DFT results

compound & system & theory & remark & energy of molecular adsorption, with negative values meaning bound [eV] \\
\hline
bare Cu(111) & RuO4 adsorbed on a full inhibitor layer of 2,2,6,6-tetramethyl-3,5-heptanedione (enol) (bound by Hthd → C11H19O2* + ½ H2; 1.3 per nm²), less one molecule per cell,, 1.48 nm² cell & optB88-vdW//r2SCAN+rVV10 & not checked against measurements; a better pose may have been missed; the inhibitors move aside, over an unknown barrier & -3.07 \\
amorphous SiO$_{2}$ film surface with an areal OH density of 4.1/nm² & bis(ethylcyclopentadienyl)ruthenium adsorbed on a full inhibitor layer of 1,3-dimethylimidazol-2-ylidene (bound by IMe + H* → C5H9N2*; 0.7 per nm²), 1.45 nm² cell & rev-vdW-DF2//r2SCAN+rVV10 & not checked against measurements; one patch of a glass that a learned potential made; the slab has a lower form & -0.89 \\
bare molybdenum(110) & MoO2Cl2 adsorbed on a full inhibitor layer of N,N-dimethylaniline (bound by PhNMe2 → C8H10N* + ½ H2; 2.0 per nm²), less one molecule per cell,, 1.54 nm² cell & rev-vdW-DF2//r2SCAN+rVV10 & not checked against measurements & -4.22 \\
bare ruthenium(0001) & tetrakis(tert-butoxo)hafnium adsorbed on a full inhibitor layer of butanethiol (bound by BuSH → C4H9S* + ½ H2; 5.7 per nm²), less one molecule per cell,, 1.57 nm² cell & rev-vdW-DF2//r2SCAN+rVV10 & not checked against measurements & -0.72 \\
amorphous Si3N4 with 4.3 NH2 and 4.3 NH per nm² & bis(tert-butylimido)bis(dimethylamido)molybdenum adsorbed on a full inhibitor layer of acetylacetone (enol) (bound by Hacac + NH2* → C5H7O2* + NH3; 3.4 per nm²), less one molecule per cell,, 1.16 nm² cell & HSE06-D3(BJ)//r2SCAN+rVV10 & not checked against measurements; crowded by its periodic images; one patch of a glass that a learned potential made; the slab has a lower form & -0.89 \\
bare TiN(100) & MoOCl4 adsorbed on a full inhibitor layer of ethanol (bound by EtOH → C2H5O* + ½ H2; 6.7 per nm²), less one molecule per cell,, 1.78 nm² cell & r2SCAN+rVV10 & not checked against measurements & -3.20 \\
amorphous Al$_{2}$O$_{3}$ film surface with an areal OH density of 7.2/nm² & MoOCl4 adsorbed on a full inhibitor layer of butylphosphonic acid (bound by BuPO3H2 + OH* → PC4H10O3* + H2O; 5.4 per nm²), 1.11 nm² cell & optB88-vdW//r2SCAN+rVV10 & not checked against measurements; one patch of a glass that a learned potential made; the reference layer relaxed to a lower form; the slab has a lower form & -0.68 \\
bare tungsten(110) & HfI4 adsorbed on a full inhibitor layer of pyridine (bound by pyridine → C5H4N* + ½ H2; 4.7 per nm²), 1.48 nm² cell & r2SCAN+rVV10 & not checked against measurements & -0.49 \\